Calculated properties

formula & symmetry & case & functional & remark & result \\
\hline
tetragonal Cu$_2$Ge$_2$HfTi & I4mm, No. 107 & - & GGA-PBEsol & - & density of states within about 0.2 eV of the Fermi level 0.325 states/eV per atom \\
monoclinic IrNiPt$_2$Si$_4$ & Pm, No. 6 & +3% biaxial strain in (100), no Poisson relaxation & DFT-LDA & - & density of states within about 0.2 eV of the Fermi level 0.282 states/eV per atom; energy relative to the unstrained cell 32.74 meV/atom; mean in-plane stress, positive in tension 12.10 GPa \\
trigonal CoNiRu$_2$ & P3m1, No. 156 & - & GGA-PBE & - & density of states within about 0.2 eV of the Fermi level 1.226 states/eV per atom; spin polarisation near the Fermi level -23.06 %; largest spin moment on one atom 1.545 μB; Drude plasma energy (mean over directions) 5.717 eV; Drude plasma energy (in the basal plane) 5.767 eV; Drude plasma energy (along c) 5.615 eV \\
hexagonal AlCZr$_2$ & P6$_3$/mmc, No. 194 & same cell size and shape as Ti$_2$AlC & r²SCAN & - & density of states within about 0.2 eV of the Fermi level 0.560 states/eV per atom \\
Br$_2$CoRhS$_2$ & - & sheet & DFT-LDA & - & density of states within about 0.2 eV of the Fermi level 0.246 states/eV per atom \\
Si2CGe & Cm & - & revPBE+D3(BJ) & - & density of states within about 0.2 eV of the Fermi level 0.114 states/eV per atom \\
tetragonal CdFePbPt & P4mm, No. 99 & same cell size and shape as FeNiCdPb & GGA-PBEsol & - & density of states within about 0.2 eV of the Fermi level 0.966 states/eV per atom; mean Fermi velocity 2.641 10⁵ m/s; spin polarisation near the Fermi level -65.42 %; largest spin moment on one atom 2.393 μB \\
trigonal Si$_2$Sn$_2$Sr & P$\bar{3}$m1, No. 164 & - & GGA-PBE & - & density of states within about 0.2 eV of the Fermi level 0.259 states/eV per atom \\
orthorhombic Co$_2$FeMn & Imm2, No. 44 & -2.4% (001) biaxial strain & GGA-PBEsol & - & density of states within about 0.2 eV of the Fermi level 1.061 states/eV per atom; mean Fermi velocity 2.704 10⁵ m/s; spin polarisation near the Fermi level 14.98 %; largest spin moment on one atom 2.554 μB; mean in-plane stress, positive in tension -11.44 GPa \\
tetragonal As$_2$SZn$_4$ & P4/mmm, No. 123 & - & PBE+D3 & doubtful & density of states within about 0.2 eV of the Fermi level 0.295 states/eV per atom \\
hexagonal HfN$_2$Zr & P$\bar{6}$m2, No. 187 & [1$\bar{1}$00] axis strained uniaxially by +1.6% & GGA-PBEsol & - & density of states within about 0.2 eV of the Fermi level 0.254 states/eV per atom; energy relative to the unstrained cell 4.102 meV/atom; uniaxial stress, positive in tension 7.244 GPa \\
monoclinic Ir$_5$Ru & C2/m, No. 12 & [001] axis strained uniaxially by -3.6% & rVV10 & - & density of states within about 0.2 eV of the Fermi level 0.833 states/eV per atom \\
hexagonal FeGeRh & P$\bar{6}$2m, No. 189 & shear strain of +6.75% between the [11$\bar{2}$0] and [1$\bar{1}$00] directions & GGA-PBEsol & - & density of states within about 0.2 eV of the Fermi level 0.713 states/eV per atom; spin polarisation near the Fermi level -60.73 %; largest spin moment on one atom 2.691 μB; energy relative to the unstrained cell 10.22 meV/atom; shear stress 3.457 GPa \\
cubic cadmium titanate & - & - & GGA-PBEsol & - & density of states within about 0.2 eV of the Fermi level 0.017 states/eV per atom \\
MnVAs2Br2 & Pm & - & r²SCAN & doubtful & density of states within about 0.2 eV of the Fermi level 0.282 states/eV per atom; spin polarisation near the Fermi level 49.00 % \\
SbPbS2 & P63/mmc & - & r²SCAN+rVV10 & - & density of states within about 0.2 eV of the Fermi level 0.323 states/eV per atom \\
cubic ScN (scandium nitride) & Fm$\bar{3}$m, No. 225 & [111] axis strained uniaxially by +2% & GGA-PBE & - & density of states within about 0.2 eV of the Fermi level 0.026 states/eV per atom \\
tetragonal Ag$_3$Cu$_3$Sn$_2$ & P4mm, No. 99 & -1.5% (001) biaxial strain & r²SCAN & - & density of states within about 0.2 eV of the Fermi level 0.269 states/eV per atom; mean in-plane stress, positive in tension -0.819 GPa \\
trigonal Ba$_2$S$_6$TiV & P$\bar{3}$m1, No. 164 & -0.75% (11$\bar{2}$0) biaxial strain & DFT-LDA & doubtful: the k-mesh, or the interpolation on it, may be too coarse & density of states within about 0.2 eV of the Fermi level 0.323 states/eV per atom \\
SnSe & P63/mmc & - & DFT-LDA & - & density of states within about 0.2 eV of the Fermi level 0.184 states/eV per atom; mean Fermi velocity 6.229 10⁵ m/s \\
hexagonal S$_4$TaW & P$\bar{6}$m2, No. 187 & +1% biaxial strain in (0001), no Poisson relaxation & PBE+D3(BJ) & - & density of states within about 0.2 eV of the Fermi level 0.390 states/eV per atom \\
orthorhombic CoNiSi$_2$ & Pmn2$_1$, No. 31 & - & GGA-PBEsol & - & density of states within about 0.2 eV of the Fermi level 0.337 states/eV per atom \\
rhombohedral CHfNTi & R3m, No. 160 & +3.6% uniaxial deformation along [0001], cell otherwise fixed & GGA-PBE & - & density of states within about 0.2 eV of the Fermi level 0.325 states/eV per atom; mean Fermi velocity 6.166 10⁵ m/s; energy relative to the unstrained cell 20.37 meV/atom; uniaxial stress, positive in tension 16.26 GPa \\
beta′-AgMg & - & - & GGA-PBE & - & density of states within about 0.2 eV of the Fermi level 0.283 states/eV per atom; mean Fermi velocity 12.69 10⁵ m/s \\